Crystal & Symmetry & System & Functional & Calculated band gap [eV] \\
\hline
CsHg2InTe4 & I222 & - & TM & 1.4 \\
monoclinic Sc$_3$Ga$_2$N$_5$ & C2/m & under biaxial strain of +1% in the (010) plane & HSE06 hybrid DFT & 2.2 \\
orthorhombic CIN & Pmmn & at 1.5 gigapascals & DD-r2SCANH & 6.2 \\
tetragonal selenium trioxide & P-42$_1$c & at 4 gigapascals & GW (G₀W₀@r2SCAN) & 5.1 \\